Calculated properties

C vacancy with added H near the interface of SiO2 on the polar faces of 4H-SiC, 4H-SiC(0001) Si-face/SiO2, interface no. 1, 3.8 Å on the semiconductor side by r2SCAN (remark: one site in one model; the passivant doesn't stay bonded at the defect; the same calculation in HSE06 missed its lab check) -> thermodynamic transition level ε(0/-1) relative to the 4H-SiC valence band maximum 1.90 eV
Ce dopant on the Zn sublattice at the (21-30)-plane 180° domain wall in wurtzite ZnO, kinked IDB*, kink spacing 2½ cells, migrating by kink motion, charge state +2, one defect per 89 Å² of wall by PBEsol on r2SCAN+rVV10 geometries (remark: not checked against measurements) -> Eb of the pristine domain wall (same wall area) 0.482 eV
wurtzite OZn (space group No. 186), Zn-site Mo, charge +2, spin 1, about C3v symmetry, nucleus: Mo with 5 O at 1.91 to 2.19 Å, part of the defect and with the most spin by r2SCAN on HSE06 geometries -> spin-up minus spin-down electron count in the atom's Voronoi cell 1.591 electrons
polar orthorhombic (Pca21) HfO2 with Al on 3.12% of the cation sites and H on 1.56% of the anion sites, no applied stress, one quasirandom Hf31AlO63H supercell, single-domain homogeneous reversal by way of the T phase (P4_2/nmc) by PBEsol (remark: not checked against measurements; the tetragonal structure is distorted) -> polarization switching barrier 74.8 meV per formula unit, total energy change on polarization reversal with the dopant configuration frozen 14.6 meV per formula unit, ferroelectric polarization Ps along c, half of the total reversal 2P_s 52.4 μC/cm2
wurtzite GaN (space group P63mc), Ge on Ga's site next to a vacancy of N, charge +1, spin 1/2, about C3v symmetry, nucleus: Ga with 3 N at 1.94 Å, 3.19 Å from the atom with the most spin, mean of 3 alike by DD-PBE0 on HSE06 geometries (remark: the isotropic part lacks core polarization) -> ⁶⁹Ga isotropic hyperfine coupling 278 MHz, anisotropic part (A∥ − a_iso)/2 of the ⁶⁹Ga hyperfine interaction 16.4 MHz
otherwise H-covered diamond(001)-2×1, reaction B(CH3)3(g) → B(CH3)2* + CH3* (dissociative adsorption) at the two atoms of one dimer (bare C and bare C), 1.01 nm² cell by r2SCAN+rVV10 -> new B-C bond length in the product 1.62 Å, d(C-C) of the new bond, product 1.54 Å
a-SiO2 on monolayer MoS2, Si atom (bonded to 4 O at 1.57 to 1.77 Å; 3.4 Å from the defect's centre; 4.5 Å into the amorphous SiO2 from the interface) at an O vacancy (charge +2; 2.7 Å into the amorphous SiO2 from the interface) in a stack by PBEsol ΔSCF on HSE06+D3(BJ) geometries (remark: atoms' shifts narrowly missed their lab check; one small model of the interface; atoms move off their sites; not converged with the cell's size; the frozen core made Si's shifts 12% too large in test molecules) -> Si 2p CLS vs. the same atom with the defect absent 1.60 eV, Si 2p binding-energy shift excluding final-state screening, vs. the same atom with no defect 1.69 eV, final-state contribution to the Si 2p core-level shift relative to the same atom without the defect -0.09 eV
the aqueous conversion of [Zn(C6H8N3O2)(H2O)3]⁺ (octahedral, singlet, ligand bound by 1 amine N, 1 carboxyl O and 1 ring N, protonated at ring N) to [Zn(C6H8N3O2)(H2O)]⁺ (tetrahedral, singlet, ligand bound by 1 amine N, 1 carboxyl O and 1 ring N, protonated at ring N), balanced by liquid water; ligand, in any protonation state: L-histidinate by PBE0-D3(BJ)/SMD//B3LYP-D4 with no outer waters (remark: not checked against measurements) -> standard Gibbs free energy change at 25 °C 12.0 kJ mol⁻¹